Simulation summary

amorphous In-Ga oxide (In:Ga = 1:2), O atom (bonded to 2 In and 1 Ga; to 1 In and 2 Ga without the defect; 3.31 Å from the defect) at an O vacancy (charge +2; the missing O was bonded to 3 In and 1 Ga; nearest metals Ga at 2.3 Å, In at 2.3 Å, In at 2.4 Å, In at 2.7 Å and Ga at 2.9 Å) by r2SCAN (remark: not checked against measurements; a learned potential made the glass; without the cell's charged background, about 0.2 eV higher per unit of positive charge; with the core hole its sign may differ) -> initial-state O 1s binding energy relative to the average for oxygen in the defect-free film -0.67 eV, initial-state ΔBE(O 1s) vs. the same atom without the defect -0.17 eV
hydroxylated (101) surface of α-cristobalite SiO2, 4.9 OH nm⁻², all single silanols, reaction O-Hf(C5H5)(NMe2)2* + MeOH → O-Hf(C5H5)(NMe2)(OMe)* + HNMe2 (co-reactant's ligand exchange; following O-H* + HfCp(NMe2)3 → O-Hf(C5H5)(NMe2)2* + HNMe2; the grafted Hf is bonded to one O of the surface), A = 1.63 nm² per surface cell by transition-state theory on r2SCAN+rVV10 (remark: this method missed its lab check on barriers; a higher saddle may lie on the way; a lower path may exist) -> decadic logarithm of the rate per available site in 1/s, from the gas phase over the barrier, at 1 Torr and 200 °C 4.3, decadic logarithm of the rate per available site in 1/s, from the gas phase over the barrier, at 1 Torr and 300 °C 3.8, decadic logarithm of the rate per available site in 1/s, from the gas phase over the barrier, at 1 Torr and 400 °C 3.4, common logarithm of the rate constant in s⁻¹ for the adsorbed reactant to cross the barrier at 100 °C 6.6, common logarithm of the rate constant in s⁻¹ for the adsorbed reactant to cross the barrier at 200 °C 8.0, common logarithm of the rate constant in s⁻¹ for the adsorbed reactant to cross the barrier at 300 °C 8.8